Calculated properties

According to r2SCAN meta-GGA, NaLi2VS2Se2 (Cmm2) has an average distance between Na and its 4 nearest neighbours of 2.857 Å.

According to DFT (PBEsol), Na3LiZn2Ge2Se8 (P1) has an average distance between Na and its 4 nearest neighbours of 2.846 Å.